Calculated properties

At the r2SCAN meta-GGA level, intermetallic LaMgCu4Al2 (R-3m) shows a mean Bader charge (La) of 1.44 e, a mean Bader charge (Mg) of 1.58 e, a mean Bader charge (Cu) of -1.33 e and a mean Bader charge (Al) of 1.16 e.

According to r2SCAN meta-GGA, Ba4OF6 (P63mc) has a mean Bader charge (Ba) of 1.65 e, a mean Bader charge (O) of -1.40 e and a mean Bader charge (F) of -0.86 e.

According to r2SCAN+rVV10, Cs2AgVSe4 (cesium silver vanadium selenide) (Fddd) has a mean Bader charge (Cs) of 0.80 e, a mean Bader charge (Ag) of 0.25 e, a mean Bader charge (V) of 1.43 e and a mean Bader charge (Se) of -0.82 e.

According to r2SCAN+rVV10, ZnV2Te4 (zinc vanadium telluride) (I4_1/amd) has a mean Bader charge (Zn) of 0.57 e, a mean Bader charge (V) of 1.17 e and a mean Bader charge (Te) of -0.73 e.

At the r2SCAN meta-GGA level, Be2Am2GeO7 (P-421m) shows a mean Bader charge (Be) of 1.76 e, a mean Bader charge (Am) of 2.15 e, a mean Bader charge (Ge) of 2.48 e and a mean Bader charge (O) of -1.47 e.

At the r2SCAN meta-GGA level, L21 YbAu2In shows a mean Bader charge (Yb) of 1.49 e, a mean Bader charge (Au) of -0.98 e and a mean Bader charge (In) of 0.47 e.

At the r2SCAN+rVV10 level, CaV2O2F8 (C2/m) shows a mean Bader charge (Ca) of 1.74 e, a mean Bader charge (V) of 2.44 e, a mean Bader charge (O) of -0.61 e and a mean Bader charge (F) of -0.67 e.

According to r2SCAN meta-GGA, intermetallic ScRh2Zn (P4/mmm) has a mean Bader charge (Sc) of 1.57 e, a mean Bader charge (Rh) of -0.96 e and a mean Bader charge (Zn) of 0.36 e.

At the r2SCAN meta-GGA level, CaPd6Al4 (P-6m2) shows a mean Bader charge (Ca) of 1.43 e, a mean Bader charge (Pd) of -1.37 e and a mean Bader charge (Al) of 1.70 e.

According to r2SCAN meta-GGA, RhIrO4 (rhodium iridium oxide) (Cmmm) has a mean Bader charge (Rh) of 1.61 e, a mean Bader charge (Ir) of 1.98 e and a mean Bader charge (O) of -0.90 e.

According to r2SCAN meta-GGA, Ti3NbFe4 (P4/mmm) has a mean Bader charge (Ti) of 1.21 e, a mean Bader charge (Nb) of 0.77 e and a mean Bader charge (Fe) of -1.10 e.

According to r2SCAN meta-GGA, NaBaPaO4 (sodium barium protactinium oxide) (Imma) has a mean Bader charge (Na) of 0.88 e, a mean Bader charge (Ba) of 1.56 e, a mean Bader charge (Pa) of 2.87 e and a mean Bader charge (O) of -1.33 e.

According to r2SCAN+U, TlUV2O8 (thallium uranium vanadium oxide) (P-3m1) has a mean Bader charge (Tl) of 0.88 e, a mean Bader charge (U) of 2.97 e, a mean Bader charge (V) of 2.29 e and a mean Bader charge (O) of -1.05 e.

At the r2SCAN meta-GGA level, K2Cr2PuS6 (potassium chromium plutonium sulfide) (C2/m) shows a mean Bader charge (K) of 0.82 e, a mean Bader charge (Cr) of 1.42 e, a mean Bader charge (Pu) of 1.91 e and a mean Bader charge (S) of -1.06 e.

According to r2SCAN meta-GGA, intermetallic ScCu6Au6 (Immm) has a mean Bader charge (Sc) of 1.77 e, a mean Bader charge (Cu) of 0.22 e and a mean Bader charge (Au) of -0.51 e.

According to r2SCAN meta-GGA, silicon dicarbodiimide (Pn-3m) has a mean Bader charge (Si) of 3.32 e, a mean Bader charge (C) of 2.03 e and a mean Bader charge (N) of -1.84 e.